[HSE06 on r2SCAN geometries] a-InGaZnO4 (cooling rate 3 K/ps), nearest metal to an H on metal at interstitial H (charge -1) (remark: such values missed their lab check; a learned potential made the glass; some sites include a lasting rearrangement of the glass; most sites probably have a lower form): mean absolute ⁷¹Ga quadrupolar coupling constant C_Q over 7 sites where that atom is Ga = 14.5 MHz, minimum absolute ⁷¹Ga quadrupolar coupling constant C_Q among 7 sites where that atom is Ga = 7.2 MHz, largest absolute ⁷¹Ga NQCC (C_Q) across 7 sites where that atom is Ga = 27.9 MHz, site-to-site variation (1σ) in the magnitude of the ⁷¹Ga nuclear quadrupole coupling constant C_Q among 7 gallium sites = 7.4 MHz